Computed values

DFT-r2SCAN predicts that lutetium niobium oxide (LuNbO4) in P2_1, No. 4 (remark: doubtful: it includes the strain energy of another functional's geometry) has an energy of formation of -3.35 eV/atom.